{"compound": "PdPt3Ge2Si2", "space_group": "Pm", "system": "-0.8% uniaxial strain along [001]", "method": "DFT (PBEsol)", "near-Fermi-level density of states (DOS, window half-width ≈ 0.2 eV) [states/eV per atom]": 0.241, "energy relative to the unstrained structure [meV per atom]": 0.536, "uniaxial stress (tension positive) [GPa]": -1.199}
{"compound": "TiN", "method": "revPBE", "near-Fermi-level density of states (DOS, window half-width ≈ 0.2 eV) [states/eV per atom]": 0.435, "mean Fermi speed [10⁵ m/s]": 6.909}
{"compound": "SnCdCu2O4", "space_group": "P-3m1", "system": "-3% uniaxial strain along [1-100], other dimensions held", "method": "DFT (PBEsol)", "remark": "doubtful", "near-Fermi-level density of states (DOS, window half-width ≈ 0.2 eV) [states/eV per atom]": 0.410, "energy relative to the unstrained structure [meV per atom]": 6.030}
{"compound": "CrWV2N2", "space_group": "P4mm", "system": "on the lattice of Nb2WCrN2", "method": "DFT (PBEsol)", "remark": "doubtful", "near-Fermi-level density of states (DOS, window half-width ≈ 0.2 eV) [states/eV per atom]": 0.671}
{"compound": "IrRuCo2", "space_group": "P4/mmm", "system": "on the lattice of TaRuCo2", "method": "DFT (PBE)", "near-Fermi-level density of states (DOS, window half-width ≈ 0.2 eV) [states/eV per atom]": 1.348, "mean Fermi speed [10⁵ m/s]": 3.686, "degree of spin polarisation around E_F [%]": -10.04, "maximum local spin moment [μB]": 0.989, "direction-averaged Drude plasma frequency [eV]": 6.945, "in-plane Drude plasma frequency [eV]": 7.056}
{"compound": "CrMn3Ge4", "space_group": "R3", "system": "-3.6% uniaxial strain along [0001]", "method": "DFT (r2SCAN)", "near-Fermi-level density of states (DOS, window half-width ≈ 0.2 eV) [states/eV per atom]": 0.453, "degree of spin polarisation around E_F [%]": -23.15, "maximum local spin moment [μB]": 2.790}
{"compound": "VScPSb", "space_group": "P6_3mc", "system": "+3.38% shear strain between [0001] and [11-20]", "method": "optB86b-vdW", "remark": "doubtful", "near-Fermi-level density of states (DOS, window half-width ≈ 0.2 eV) [states/eV per atom]": 0.342}
{"compound": "Ba2TiRuO6", "space_group": "Pmm2", "system": "+1.5% shear strain between [010] and [100]", "method": "DFT (PBEsol)", "near-Fermi-level density of states (DOS, window half-width ≈ 0.2 eV) [states/eV per atom]": 0.393, "degree of spin polarisation around E_F [%]": 9.35, "maximum local spin moment [μB]": 0.195, "energy relative to the unstrained structure [meV per atom]": 0.987, "shear stress [GPa]": 1.667}
{"compound": "MoSi4C5", "space_group": "P3m1", "method": "GFN1-xTB (tight binding)", "near-Fermi-level density of states (DOS, window half-width ≈ 0.2 eV) [states/eV per atom]": 0.311, "polycrystalline shear modulus in the Voigt-Reuss-Hill approximation [GPa]": 85.46, "isotropic Young's modulus in the Voigt–Reuss–Hill (VRH) scheme [GPa]": 219.8, "second-order elastic constant C11 [GPa]": 332.4, "second-order elastic constant C12 [GPa]": 115.8, "second-order elastic constant C13 [GPa]": 78.36}
{"compound": "CoFe", "space_group": "Cmmm", "system": "-1% uniaxial strain along [001]", "method": "vdW-DF", "near-Fermi-level density of states (DOS, window half-width ≈ 0.2 eV) [states/eV per atom]": 0.856, "mean Fermi speed [10⁵ m/s]": 3.586, "degree of spin polarisation around E_F [%]": -67.01, "maximum local spin moment [μB]": 2.568, "observed": "unstrained CoFe (Pm-3m): ordered moment = 2.9 μB (for Fe, ordered alloy, neutron diffraction and magnetometer)"}
{"compound": "Nb3HfCN3", "space_group": "Amm2", "method": "DFT (PBEsol)", "near-Fermi-level density of states (DOS, window half-width ≈ 0.2 eV) [states/eV per atom]": 0.307}
{"compound": "hcp Hf", "method": "DFT (LDA)", "near-Fermi-level density of states (DOS, window half-width ≈ 0.2 eV) [states/eV per atom]": 0.850}
{"compound": "ZrTiMo2Si4", "space_group": "Pmm2", "system": "+2% uniaxial strain along [001], other dimensions held", "method": "DFT (r2SCAN)", "near-Fermi-level density of states (DOS, window half-width ≈ 0.2 eV) [states/eV per atom]": 0.547, "energy relative to the unstrained structure [meV per atom]": 3.721, "uniaxial stress (tension positive) [GPa]": 3.870}
{"compound": "Ti3WIrCu5", "space_group": "Amm2", "system": "at 8 GPa", "method": "LAK", "near-Fermi-level density of states (DOS, window half-width ≈ 0.2 eV) [states/eV per atom]": 0.581}
{"compound": "Au3CuSn4", "space_group": "P2/m", "system": "-3% uniaxial strain along [001]", "method": "DFT (LDA)", "near-Fermi-level density of states (DOS, window half-width ≈ 0.2 eV) [states/eV per atom]": 0.308, "energy relative to the unstrained structure [meV per atom]": 4.591, "uniaxial stress (tension positive) [GPa]": -2.517}
{"compound": "Zr2HfSe6", "space_group": "I4/mmm", "system": "at 6 GPa", "method": "revTPSS", "near-Fermi-level density of states (DOS, window half-width ≈ 0.2 eV) [states/eV per atom]": 0.452}